Simulation summary

1. RuIr (#123), (1,1) superlattice: LDA (VWN) ρ0 × λ (∥ c) 4.156 10⁻¹⁶ Ω m²